Compound; Symmetry; Theory; Remark; Result
L10 FePd; -; DFT-PBEsol; -; "Drude plasma energy (along c) 6.330 eV; resistivity times mean free path, ρλ (mean over directions) 7.989 10⁻¹⁶ Ω m²; resistivity times mean free path, ρλ (in the basal plane) 7.498 10⁻¹⁶ Ω m²; resistivity times mean free path, ρλ (along c) 9.190 10⁻¹⁶ Ω m²"
RuRhNiAl3; P4mm; DFT-PBEsol; doubtful; Drude plasma energy (along c) 3.865 eV
tetragonal FePt; I4₁/amd; DFT-PBEsol; -; "Drude plasma energy (along c) 5.678 eV; resistivity times mean free path, ρλ (mean over directions) 8.974 10⁻¹⁶ Ω m²; resistivity times mean free path, ρλ (in the basal plane) 9.877 10⁻¹⁶ Ω m²; resistivity times mean free path, ρλ (along c) 7.586 10⁻¹⁶ Ω m²"
NiFe; I41/amd; DFT-PBE; -; "Drude plasma energy (along c) 6.053 eV; resistivity times mean free path, ρλ (mean over directions) 7.700 10⁻¹⁶ Ω m²; resistivity times mean free path, ρλ (in the basal plane) 8.204 10⁻¹⁶ Ω m²; resistivity times mean free path, ρλ (along c) 6.859 10⁻¹⁶ Ω m²"